Calculated properties

* alpha-Li3AlH6, substitutional Hg impurity at the Al site (Hg(Al)) (site 2 of 2), 1 of 4 replaced: DFT-PBE (remark: doubtful: the moment doesn't fit the electron count, so bands are partly filled on this k-mesh) net μ_spin per cell 0.852 Bohr magnetons, largest atomic spin magnetic moment 0.119 Bohr magnetons
* C54-TiSi2, (010) surface, d_slab = 12.3 Å: DFT-PBE work function Φ 4.58 eV; vs expt.: TiSi2 (Fddd): work function 3.95 eV
* HfZrTi2O8 (Cm): DFT-PBEsol V/N 12.7 Å^3/atom
* ordered CoP0.5As0.5 (Pmn2_1), (010) surface, d_slab = 15.6 Å: DFT-PBE near-Fermi-level density of states (DOS, window half-width ≈ 0.2 eV) 0.640 states/eV per atom
* SnSi5C4Ge2 (P3m1), neutral Si vacancy (site 3 of 5), 36-atom cell: DFT-PBE maximum change in position of a host atom 0.419 Å
* Ni3S2, slab cut parallel to the (10-11) plane, thickness: approx. 12 Å: revPBE near-Fermi-level density of states (DOS, window half-width ≈ 0.2 eV) 0.530 states/eV per atom
* cubic SrTiO3 (Pm-3m): DFT-PBEsol longitudinal acoustic velocity (polycrystalline average) 8.145 km/s, transverse sound velocity v_t of the polycrystalline aggregate 4.772 km/s, Debye temperature from elastic constants 691.9 K; vs expt.: longitudinal speed of sound 8.029 km/s (perovskite, 298 K, Hill average of single-crystal elastic constants, ultrasonic pulse), transverse speed of sound 4.778 km/s (perovskite, 298 K, Hill average of single-crystal elastic constants, ultrasonic pulse), Debye temperature 490 K
* Ti3SnO8 (R-3): DFT-PBEsol crystallographic density D_x 5.457 g/cm3, avg. NN distance r_NN 1.978 Å, lattice parameter a 6.990 Å, c 8.420 Å, average bond length from Sn to its 6 closest atoms 2.089 Å, average bond length from Ti to its 6 closest atoms 1.983 Å
* CuAu-ordered In0.5Al0.5As, substitutional Sn impurity at the In site (Sn(In)), 25% Sn doping: optB88-vdW calculated gap between the highest occupied and lowest unoccupied levels 0.000 eV
* CoAl, slab cut parallel to the (110) plane, roughly 8 Å in thickness, outermost Al sites occupied by Pt: DFT-PBEsol work function Φ 5.34 eV
* Hg2Zn3S5 (R3m): DFT-PBEsol conduction-band effective mass 0.07 m_0
* AlBAs2, slab cut parallel to the (11-20) plane, slab thickness ca. 9 Å, Miller indices {110} in the underlying cubic lattice, P substitution at the outermost As positions: DFT-PBE avg. NN distance r_NN 2.144 Å, thickness d from the bottommost to the topmost atom 8.060 Å, distance from a substituent to the closest unsubstituted atom of the slab 1.936 Å